First-principles data

Ni<sub>5</sub>Ga<sub>2</sub>O<sub>8</sub> (nickel gallium oxide) (space group Immm)
functional: HSE06
remark: the magnetic order is undecided
net magnetic moment μ: 0.1 Bohr magnetons per atom

Zn<sub>3</sub>V<sub>2</sub>O<sub>8</sub> (zinc vanadium oxide) (space group P4<sub>3</sub>32)
functional: r2SCAN+U
net magnetic moment μ: 0.0 Bohr magnetons per atom